According to r2SCAN+rVV10, an O dangling bond (backed by one Si) with added H near the interface of amorphous SiO2 on monolayer MoS2 (3.4 Å into the amorphous SiO2 from interface 2) (remark: one site in one model; a lower structure may be missing; the same calculation in HSE06 missed its lab check) has a binding energy (positive if bound) relative to interstitial H 5.1 Å into the amorphous SiO2 (Fermi level at the VBM of monolayer MoS2) of 3.25 eV, a binding energy (positive if bound) relative to interstitial H 5.1 Å into the amorphous SiO2 (Fermi level at mid-gap of monolayer MoS2) of 3.83 eV and a binding energy (positive if bound) relative to interstitial H 5.1 Å into the amorphous SiO2 (Fermi level at the CBM of monolayer MoS2) of 3.55 eV.